Computed values

According to r2SCAN, CaMg7Si8As16 (P1, triclinic) has a formation energy of -0.44 eV per atom.
At the rev-vdW-DF2 level, Nb2PdSe6 (Cmc21) shows a formation energy of -0.70 eV per atom.